First-principles data

Within PET-OMat-S (machine-learned potential), Ga2GeNi9 (P-3m1) is found to have a G_VRH of 78.46 GPa, a VRH-averaged elastic modulus E of 205.9 GPa, a maximum phonon frequency at Γ (simulation cell) of 279.7 1/cm, an energy relative to the composition-weighted average of Ni3Ge and Ni3Ga in their Pm-3m forms of -1.045 meV/atom, a νH of 0.312 and a polycrystalline P-wave velocity of 5.653 km s⁻¹.
Cu10InSn (C2/m) was studied in MACE-MPA-0 (machine-learned potential), where its G_VRH equals 33.98 GPa, its VRH-averaged elastic modulus E equals 92.70 GPa, its maximum phonon frequency at Γ (simulation cell) equals 216.6 1/cm, its energy relative to the composition-weighted average of Cu5Sn and Cu5In in their Cmmm forms equals -0.734 meV/atom, its νH equals 0.364 and its polycrystalline P-wave velocity equals 4.238 km s⁻¹.
Within SevenNet-0+D3(BJ) (machine-learned potential), ordered Sb2Se0.5Te2.5 (C2/m) is found to have a G_VRH of 11.49 GPa, a VRH-averaged elastic modulus E of 31.63 GPa and a νH of 0.376.
Within PET-MAD-S 1.6 (machine-learned potential), Hf4PdGa (I422) is found to have a G_VRH of 43.76 GPa, a VRH-averaged elastic modulus E of 117.1 GPa, a stiffness matrix element C11 of 183.6 GPa, a stiffness matrix element C12 of 106.9 GPa, a stiffness matrix element C13 of 73.67 GPa and a stiffness matrix element C33 of 210.4 GPa.
YMoN3 (P21/m) was studied in PET-OMAD-S (machine-learned potential), where its G_VRH equals 47.77 GPa, its VRH-averaged elastic modulus E equals 127.6 GPa, its νH equals 0.336, its polycrystalline P-wave velocity equals 6.234 km s⁻¹, its transverse sound velocity vt of the polycrystalline aggregate equals 3.098 km s⁻¹ and its Debye temperature from elastic constants equals 418.4 K.
Ga2In2N3Sb (R3m) was studied in PET-OMAD-S (machine-learned potential), where its G_VRH equals 24.77 GPa, its VRH-averaged elastic modulus E equals 68.33 GPa, its stiffness matrix element C11 equals 127.3 GPa, its stiffness matrix element C12 equals 62.84 GPa, its stiffness matrix element C13 equals 83.94 GPa and its stiffness matrix element C33 equals 140.5 GPa.
Within SevenNet-l3i5 (machine-learned potential), MgOSc3 (Pmmm) (remark: doubtful: it relaxed to a cell whose proportions differ from the given one's by over 8%) is found to have a G_VRH of 35.51 GPa, a VRH-averaged elastic modulus E of 91.93 GPa, a νH of 0.294, a polycrystalline P-wave velocity of 6.229 km s⁻¹, a transverse sound velocity vt of the polycrystalline aggregate of 3.363 km s⁻¹ and a Debye temperature from elastic constants of 422.3 K.
Within PET-OMAD-S (machine-learned potential), Ag3AuMg2Y2 (I4mm) is found to have a G_VRH of 26.42 GPa, a VRH-averaged elastic modulus E of 70.24 GPa, a maximum phonon frequency at Γ (simulation cell) of 224.3 1/cm, an energy relative to the composition-weighted average of MgYAu2 and MgYAg2 in their P4/mmm forms of -6.063 meV/atom, a νH of 0.329 and a polycrystalline P-wave velocity of 3.685 km s⁻¹.